{"compound": "Ba4PdPt", "space_group": "C2/m", "method": "r2SCAN+rVV10", "Ba–Pt nearest-neighbor distance [Å]": 3.11, "Ba–Pd nearest-neighbor distance [Å]": 3.14}
{"compound": "BaAg2Sn2", "space_group": "I4/mmm", "system": "isolated Al solute atom", "method": "r2SCAN", "remark": "it replaces Ag; with a chemical potential of -0.04 eV for the replaced atom", "solution energy relative to the elemental solute [eV]": -0.07}
{"compound": "Ti3SnO8", "space_group": "P2", "system": "(001) surface, ending in O over O and 2 Ti, from the bulk band edges", "method": "r2SCAN", "ionisation energy [eV]": 7.36}
{"compound": "TiSi2O6", "space_group": "C2/c", "system": "(100) surface, ending in half a plane of O over Si, half a plane of O and O, from the bulk band edges", "method": "HSE06", "EA [eV]": 4.15}